Relaxed structures from a DFT study of Cu on Si's site at the C core of the 90° Shockley partial in SiC (F-43m)

They can include metastable forms and reference structures, such as a clean host or a free molecule. Learned potentials proposed many of the starting structures, and made any amorphous part.

The defect in the perfect supercell (C288CuSi287, charge -2, net moment 1 μB), relaxed in r2SCAN:
576
Lattice="16.0065 -15.0911 0 16.0065 15.0911 0 0 0 12.3218" pbc="T T T"
C 16.005 -13.206 -0.001
Si 17.783 -12.577 0
C 12.448 -10.688 -0.001
C 17.782 -10.691 0.001
Si 14.227 -10.062 0
Si 19.562 -10.06 0.001
C 8.892 -8.172 -0.001
C 14.226 -8.174 0.001
C 19.557 -8.177 0.004
Si 10.67 -7.545 0
Si 16.006 -7.546 0.001
Si 21.342 -7.54 0
C 10.67 -5.658 0
C 16.002 -5.66 0.002
C 21.31 -5.658 0.023
Si 7.114 -5.029 -0.001
Si 12.449 -5.03 0.001
Si 17.785 -5.032 0.003
C 7.115 -3.143 0
C 12.449 -3.145 0.001
C 17.783 -3.145 0.002
C 23.111 -3.143 0.002
Si 3.554 -2.515 -0.001
Si 8.892 -2.513 0.001
Si 14.229 -2.516 0.001
Si 19.568 -2.519 0.001
C 3.557 -0.629 0
C 8.893 -0.629 0.001
C 14.229 -0.631 0.001
C 19.563 -0.629 0.001
C 24.891 -0.614 0.005
Si 5.334 0.001 0.001
Si 10.672 0.002 0.001
Si 16.008 -0.001 0.001
C 5.335 1.885 0.001
C 10.672 1.884 0.002
C 16.008 1.885 0.001
C 21.341 1.888 -0.001
Si 7.114 2.519 0.002
Si 12.451 2.516 0.002
Si 17.786 2.515 0
C 7.113 4.397 0.003
C 12.452 4.394 0.003
C 17.786 4.401 -0.001
C 23.119 4.405 -0.001
Si 8.893 5.04 0.003
Si 14.226 5.033 0.001
Si 19.563 5.03 -0.001
C 8.893 6.909 0.008
C 14.231 6.914 0.001
Si 10.676 7.549 0.01
Si 16.003 7.547 -0.001
C 21.344 9.433 -0.001
C 10.732 9.354 0.09
Si 15.114 -12.579 1.539
C 15.115 -10.691 1.54
C 20.452 -10.69 1.542
Si 11.559 -10.062 1.539
Si 16.894 -10.062 1.541
C 11.559 -8.174 1.54
C 16.891 -8.176 1.543
C 22.229 -8.175 1.543
Si 8.003 -7.545 1.539
Si 13.338 -7.546 1.541
Si 18.673 -7.545 1.543
C 8.004 -5.658 1.54
C 13.336 -5.659 1.542
C 18.66 -5.66 1.55
C 24.001 -5.662 1.546
Si 25.794 -5.052 1.508
Si 9.781 -5.029 1.54
Si 15.117 -5.032 1.542
Si 20.443 -5.032 1.547
C 25.783 -3.152 1.525
C 4.447 -3.143 1.539
C 9.782 -3.144 1.541
C 15.116 -3.145 1.542
C 20.448 -3.143 1.545
Si 6.224 -2.514 1.54
Si 11.561 -2.514 1.541
Si 16.898 -2.517 1.542
Si 22.236 -2.52 1.534
Si 27.557 -2.53 1.523
C 0.889 -0.629 1.539
C 6.225 -0.629 1.541
C 11.561 -0.63 1.542
C 16.896 -0.63 1.541
C 22.228 -0.627 1.541
C 27.564 -0.633 1.534
Si 2.665 0 1.54
Si 8.003 0.002 1.542
Si 13.34 -0.001 1.542
Si 18.677 -0.002 1.54
Si 24.011 0 1.535
Si 29.339 -0.008 1.534
C 2.667 1.886 1.54
C 8.003 1.884 1.542
C 13.341 1.882 1.542
C 18.674 1.886 1.54
C 24.006 1.894 1.541
C 29.343 1.885 1.538
Si 4.446 2.517 1.541
Si 9.783 2.518 1.543
Si 15.118 2.515 1.541
Si 20.454 2.514 1.539
Si 25.786 2.513 1.537
C 9.783 4.395 1.544
C 15.119 4.399 1.541
C 20.453 4.403 1.539
C 25.787 4.404 1.539
Si 6.227 5.035 1.541
Si 11.566 5.023 1.549
Si 16.895 5.031 1.54
Si 22.231 5.031 1.539
C 16.899 6.916 1.539
C 22.232 6.919 1.539
Si 13.334 7.545 1.542
Si 18.673 7.546 1.539
Si 8.008 7.551 1.538
C 13.357 9.43 1.543
C 18.678 9.432 1.538
Si 15.116 10.057 1.54
Si 20.453 10.062 1.539
C 15.117 11.946 1.536
Si 16.89 12.574 1.537
C 11.57 6.885 1.555
C 16.005 -13.206 3.08
Si 17.784 -12.576 3.08
C 12.448 -10.69 3.08
C 17.784 -10.69 3.081
Si 14.226 -10.063 3.08
Si 19.565 -10.059 3.082
C 8.892 -8.173 3.08
C 14.225 -8.175 3.081
C 19.562 -8.174 3.083
Si 10.67 -7.546 3.08
Si 16.005 -7.546 3.083
Si 21.346 -7.542 3.082
C 10.67 -5.659 3.081
C 16 -5.66 3.085
C 21.337 -5.658 3.087
Si 7.114 -5.029 3.079
Si 12.448 -5.031 3.081
Si 17.781 -5.031 3.086
Si 23.126 -5.034 3.079
C 7.115 -3.143 3.08
C 12.449 -3.145 3.082
C 17.782 -3.144 3.084
C 23.118 -3.144 3.08
C 28.454 -3.147 3.073
Si 3.555 -2.514 3.079
Si 8.893 -2.513 3.081
Si 14.229 -2.516 3.082
Si 19.566 -2.517 3.082
Si 24.903 -2.526 3.064
C 3.558 -0.628 3.08
C 8.893 -0.629 3.082
C 14.229 -0.632 3.082
C 19.561 -0.628 3.082
C 24.897 -0.63 3.076
C 30.233 -0.631 3.077
Si 5.335 0.002 3.081
Si 10.672 0.001 3.083
Si 16.008 -0.001 3.081
Si 21.344 -0.002 3.079
Si 26.675 -0.008 3.073
C 5.336 1.887 3.082
C 10.672 1.883 3.083
C 16.007 1.884 3.081
C 21.34 1.888 3.08
C 26.676 1.885 3.078
Si 7.115 2.52 3.082
Si 12.453 2.512 3.085
Si 17.786 2.515 3.08
Si 23.12 2.516 3.078
Si 28.453 2.511 3.078
C 7.114 4.402 3.083
C 12.456 4.388 3.088
C 17.787 4.401 3.08
C 23.119 4.406 3.08
Si 8.896 5.036 3.082
Si 14.229 5.03 3.083
Si 19.563 5.031 3.079
Si 24.898 5.03 3.079
C 8.894 6.916 3.085
C 14.234 6.912 3.082
C 19.566 6.918 3.079
Si 10.677 7.546 3.079
Si 16.006 7.545 3.08
Si 21.342 7.547 3.079
C 10.67 9.43 3.088
C 16.017 9.431 3.08
C 21.345 9.434 3.079
Si 12.447 10.053 3.072
Si 17.787 10.06 3.079
C 17.787 11.947 3.078
Si 14.221 12.569 3.074
Si 16.002 15.088 3.078
Si 15.115 -12.578 4.62
C 15.116 -10.69 4.621
C 20.453 -10.689 4.623
Si 11.559 -10.063 4.62
Si 16.896 -10.061 4.622
C 11.558 -8.174 4.62
C 16.894 -8.175 4.622
C 22.232 -8.173 4.625
Si 8.002 -7.544 4.62
Si 13.337 -7.547 4.621
Si 18.677 -7.544 4.624
C 8.004 -5.657 4.62
C 13.335 -5.66 4.622
C 18.672 -5.659 4.625
C 24.008 -5.657 4.627
Si 9.781 -5.029 4.621
Si 15.114 -5.031 4.623
Si 20.457 -5.031 4.626
Si 25.794 -5.034 4.621
C 4.449 -3.142 4.619
C 9.782 -3.144 4.621
C 15.115 -3.145 4.622
C 20.451 -3.143 4.623
C 25.786 -3.143 4.614
Si 6.225 -2.513 4.62
Si 11.561 -2.515 4.622
Si 16.896 -2.516 4.623
Si 22.237 -2.519 4.621
Si 27.564 -2.523 4.615
C 0.889 -0.629 4.619
C 6.226 -0.627 4.621
C 11.561 -0.63 4.623
C 16.895 -0.629 4.622
C 22.23 -0.628 4.619
C 27.566 -0.63 4.617
Si 2.666 0 4.62
Si 8.004 0.004 4.622
Si 13.341 -0.002 4.623
Si 18.675 -0.001 4.621
Si 24.011 -0.005 4.615
Si 29.341 -0.005 4.618
C 2.668 1.887 4.621
C 8.004 1.887 4.623
C 13.342 1.879 4.624
C 18.674 1.887 4.62
C 24.008 1.888 4.617
C 29.344 1.886 4.619
Si 4.447 2.518 4.622
Si 9.784 2.52 4.623
Si 15.119 2.514 4.622
Si 20.453 2.515 4.619
Si 25.787 2.512 4.618
C 9.784 4.401 4.625
C 15.121 4.398 4.622
C 20.452 4.403 4.619
C 25.787 4.402 4.619
Si 6.228 5.036 4.624
Si 11.564 5.032 4.624
Si 16.896 5.03 4.62
Si 22.23 5.033 4.618
C 11.564 6.913 4.625
C 16.901 6.915 4.62
C 22.231 6.92 4.619
Si 13.339 7.545 4.621
Si 18.675 7.546 4.619
Si 8.01 7.551 4.626
C 13.344 9.43 4.617
C 18.683 9.433 4.618
Si 15.117 10.057 4.618
Si 20.455 10.062 4.619
C 15.118 11.946 4.617
Si 16.893 12.574 4.618
C 16.006 -13.205 6.16
Si 17.784 -12.575 6.161
C 12.448 -10.689 6.16
C 17.785 -10.689 6.162
Si 14.227 -10.062 6.161
Si 19.566 -10.058 6.164
C 8.892 -8.172 6.16
C 14.226 -8.175 6.161
C 19.564 -8.173 6.164
Si 10.67 -7.545 6.161
Si 16.006 -7.546 6.162
Si 21.349 -7.541 6.168
C 10.67 -5.658 6.161
C 16.002 -5.66 6.162
C 21.342 -5.657 6.166
Si 7.114 -5.029 6.16
Si 12.448 -5.031 6.162
Si 17.784 -5.031 6.163
Si 23.132 -5.031 6.178
C 7.115 -3.142 6.161
C 12.449 -3.145 6.162
C 17.782 -3.144 6.162
C 23.12 -3.142 6.161
C 28.457 -3.145 6.156
Si 3.557 -2.514 6.16
Si 8.893 -2.513 6.161
Si 14.229 -2.516 6.163
Si 19.566 -2.517 6.163
Si 24.904 -2.52 6.162
C 3.558 -0.627 6.16
C 8.893 -0.628 6.162
C 14.229 -0.632 6.163
C 19.561 -0.628 6.16
C 24.896 -0.625 6.155
C 30.235 -0.629 6.159
Si 5.336 0.003 6.161
Si 10.672 0.003 6.163
Si 16.008 -0.001 6.163
Si 21.344 -0.002 6.16
Si 26.675 -0.005 6.159
C 5.337 1.888 6.162
C 10.672 1.886 6.164
C 16.008 1.884 6.162
C 21.34 1.889 6.158
C 26.676 1.888 6.158
Si 7.116 2.521 6.163
Si 12.452 2.515 6.162
Si 17.786 2.515 6.161
Si 23.119 2.519 6.156
Si 28.454 2.512 6.16
C 7.115 4.404 6.164
C 12.454 4.393 6.162
C 17.787 4.401 6.161
C 23.118 4.407 6.157
Si 8.896 5.039 6.167
Si 14.229 5.031 6.161
Si 19.564 5.031 6.16
Si 24.898 5.031 6.159
C 8.895 6.92 6.168
C 14.234 6.913 6.16
C 19.566 6.918 6.16
Si 16.008 7.546 6.159
Si 21.342 7.547 6.16
Si 10.677 7.551 6.17
C 10.672 9.434 6.154
C 16.022 9.432 6.153
C 21.345 9.434 6.16
Si 12.451 10.055 6.163
Si 17.79 10.061 6.157
C 17.789 11.948 6.158
Si 14.224 12.571 6.159
Si 16.004 15.089 6.16
Si 15.115 -12.577 7.701
C 15.116 -10.689 7.701
C 20.454 -10.688 7.704
Si 11.559 -10.061 7.7
Si 16.895 -10.06 7.702
C 11.559 -8.173 7.701
C 16.893 -8.175 7.702
C 22.234 -8.171 7.707
Si 8.003 -7.544 7.7
Si 13.338 -7.546 7.702
Si 18.675 -7.544 7.705
Si 24.021 -7.532 7.719
C 8.004 -5.657 7.701
C 13.337 -5.659 7.702
C 18.666 -5.659 7.7
C 24.015 -5.652 7.717
Si 9.781 -5.029 7.702
Si 15.117 -5.031 7.703
Si 20.452 -5.032 7.706
Si 25.81 -5.029 7.734
C 4.448 -3.143 7.7
C 9.782 -3.143 7.702
C 15.116 -3.145 7.703
C 20.449 -3.143 7.7
C 25.788 -3.135 7.695
Si 6.224 -2.513 7.701
Si 11.561 -2.514 7.702
Si 16.898 -2.517 7.703
Si 22.237 -2.519 7.707
Si 27.563 -2.522 7.703
C 0.892 -0.627 7.699
C 6.226 -0.628 7.701
C 11.561 -0.63 7.703
C 16.896 -0.63 7.702
C 22.228 -0.625 7.697
C 27.566 -0.627 7.698
Si 2.667 0.001 7.701
Si 8.004 0.004 7.702
Si 13.34 0 7.703
Si 18.677 -0.002 7.702
Si 24.008 0.009 7.694
Si 29.341 -0.004 7.701
C 2.669 1.888 7.701
C 8.004 1.887 7.703
C 13.341 1.883 7.703
C 18.675 1.886 7.701
C 24.005 1.9 7.692
C 29.345 1.887 7.699
Si 4.448 2.519 7.703
Si 9.783 2.522 7.705
Si 15.118 2.516 7.702
Si 20.454 2.514 7.7
Si 25.786 2.515 7.699
C 9.783 4.402 7.706
C 15.12 4.399 7.702
C 20.453 4.403 7.7
C 25.787 4.406 7.699
Si 6.23 5.039 7.707
Si 11.564 5.033 7.702
Si 16.895 5.031 7.701
Si 22.231 5.032 7.699
C 11.568 6.902 7.699
C 16.899 6.916 7.7
C 22.232 6.919 7.7
Si 18.674 7.546 7.7
Si 13.338 7.551 7.7
C 13.372 9.434 7.687
C 18.679 9.433 7.699
Si 15.126 10.059 7.692
Si 20.453 10.062 7.7
C 15.124 11.949 7.697
Si 16.894 12.576 7.699
C 16.007 -13.204 9.24
Si 17.784 -12.576 9.242
C 12.449 -10.687 9.24
C 17.784 -10.69 9.242
Si 14.227 -10.061 9.241
Si 19.564 -10.058 9.245
C 8.892 -8.172 9.24
C 14.226 -8.174 9.242
C 19.56 -8.175 9.243
Si 10.67 -7.545 9.241
Si 16.006 -7.546 9.243
C 10.67 -5.658 9.242
C 16.003 -5.66 9.243
C 21.324 -5.657 9.236
Si 7.114 -5.029 9.241
Si 12.449 -5.03 9.242
Si 17.786 -5.032 9.244
C 7.115 -3.143 9.241
C 12.449 -3.144 9.243
C 17.783 -3.145 9.243
C 23.116 -3.136 9.239
C 28.464 -3.141 9.233
Si 3.555 -2.514 9.241
Si 8.893 -2.513 9.242
Si 14.229 -2.516 9.243
Si 19.568 -2.519 9.243
C 3.558 -0.628 9.241
C 8.893 -0.628 9.242
C 14.229 -0.631 9.243
C 19.563 -0.629 9.242
C 24.886 -0.599 9.219
C 30.238 -0.626 9.239
Si 5.335 0.003 9.242
Si 10.672 0.003 9.243
Si 16.009 -0.001 9.243
Si 21.347 -0.003 9.241
Si 26.672 -0.003 9.241
C 5.336 1.887 9.243
C 10.672 1.885 9.244
C 16.008 1.885 9.242
C 21.342 1.888 9.24
C 26.677 1.893 9.238
Si 7.116 2.522 9.244
Si 12.451 2.517 9.243
Si 17.786 2.515 9.242
Si 23.121 2.516 9.238
Si 28.454 2.515 9.241
C 7.116 4.402 9.245
C 12.452 4.396 9.243
C 17.786 4.401 9.241
C 23.119 4.406 9.239
Si 8.896 5.05 9.249
Si 14.227 5.034 9.242
Si 19.564 5.031 9.241
Si 24.898 5.031 9.24
C 14.232 6.915 9.241
C 19.565 6.918 9.24
Si 16.004 7.547 9.24
Si 21.341 7.547 9.24
C 10.765 9.402 9.152
C 16.015 9.432 9.239
C 21.344 9.434 9.241
Si 12.449 10.055 9.233
Si 17.785 10.061 9.24
C 17.788 11.948 9.24
Si 14.22 12.572 9.238
Si 16.003 15.09 9.24
Si 21.346 -7.539 9.251
Si 23.134 -5.032 9.281
Si 24.905 -2.506 9.251
C 8.898 6.926 9.254
Si 10.682 7.577 9.254
Si 15.116 -12.575 10.781
C 15.117 -10.687 10.781
C 20.447 -10.697 10.784
Si 11.559 -10.061 10.781
Si 16.895 -10.06 10.783
C 11.559 -8.173 10.781
C 16.893 -8.175 10.783
C 22.22 -8.192 10.787
Si 8.003 -7.545 10.781
Si 13.338 -7.546 10.782
Si 18.675 -7.545 10.784
Si 24.009 -7.51 10.798
C 8.004 -5.658 10.781
C 13.337 -5.659 10.783
C 18.667 -5.66 10.784
C 23.875 -5.693 10.812
Si 9.782 -5.029 10.782
Si 15.117 -5.031 10.783
Si 20.456 -5.035 10.787
Cu 25.786 -5.029 10.783
C 4.448 -3.143 10.781
C 9.782 -3.143 10.782
C 15.117 -3.145 10.783
C 20.45 -3.144 10.783
C 25.776 -3.007 10.75
Si 6.224 -2.513 10.781
Si 11.561 -2.514 10.783
Si 16.898 -2.517 10.783
Si 22.239 -2.521 10.782
Si 27.534 -2.528 10.765
C 0.889 -0.63 10.78
C 6.225 -0.628 10.782
C 11.561 -0.63 10.783
C 16.896 -0.63 10.783
C 22.23 -0.626 10.78
C 27.579 -0.613 10.777
Si 2.664 -0.001 10.781
Si 8.004 0.004 10.783
Si 13.34 0 10.783
Si 18.678 -0.002 10.782
Si 24.015 -0.002 10.776
Si 29.342 0.002 10.779
C 2.666 1.884 10.782
C 8.004 1.886 10.784
C 13.341 1.883 10.783
C 18.675 1.886 10.781
C 24.007 1.894 10.779
C 29.349 1.893 10.779
Si 4.444 2.515 10.783
Si 9.783 2.522 10.784
Si 15.118 2.516 10.783
Si 20.455 2.514 10.78
Si 25.787 2.514 10.779
C 9.784 4.4 10.786
C 15.119 4.4 10.782
C 20.453 4.403 10.78
C 25.787 4.405 10.78
Si 6.221 5.033 10.785
Si 11.562 5.037 10.784
Si 16.895 5.032 10.781
Si 22.231 5.031 10.78
C 11.568 6.907 10.787
C 16.898 6.916 10.781
C 22.232 6.919 10.78
Si 13.333 7.55 10.782
Si 18.673 7.546 10.78
C 13.351 9.429 10.777
C 18.678 9.432 10.78
Si 15.111 10.057 10.78
Si 20.452 10.062 10.781
C 15.119 11.946 10.778
Si 16.89 12.573 10.78
Si 23.114 -5.04 12.312
C 28.45 -3.152 12.309
Si 24.904 -2.528 12.283
C 30.234 -0.631 12.319
Si 21.346 -0.003 12.32
Si 26.673 -0.007 12.312
C 26.676 1.89 12.32
Si 23.122 2.515 12.32
Si 28.454 2.513 12.319
Si 24.898 5.03 12.32
C 19.565 6.917 12.32
Si 21.341 7.547 12.321
C 16.013 9.431 12.32
Si 12.424 10.04 12.31
Si 17.783 10.06 12.32
C 17.787 11.947 12.32
Si 14.211 12.566 12.314
Si 16.001 15.087 12.32
